{"compound": "CuCdHgAs2O8", "space_group": "P1, #1", "method": "LDA", "remark": "doubtful: it includes the strain energy of another functional's geometry", "mixing enthalpy with respect to P-1 CuCd2As2O8 and P-1 CuHg2As2O8 [meV atom⁻¹]": -5.830}